Computed values

Formula, Case, Functional, Remark, Result
"F-doped amorphous In-Ga-O (one F_O, In:Ga = 2:1)", "charge +1, as a fluoride ion, with F bonded to Ga at 1.97 Å, In at 2.23 Å", r2SCAN, a learned potential made the glass, "highest harmonic wavenumber of the defect's atoms, with the host held 388 cm-1; Bader charge of that F -0.80 e"
"Ru(EtCp)2 adsorbed on amorphous Si2N2O with 1.7 NH2, 3.4 OH and 3.4 NH per nm²", "coverage 0.85 per nm², intact", r2SCAN+rVV10, "one small patch, and a learned potential made the glass; the surface is metastable, as it has a lower form", net Bader charge on the adsorbate 0.05 e; vacuum level shift on adsorption -0.55 eV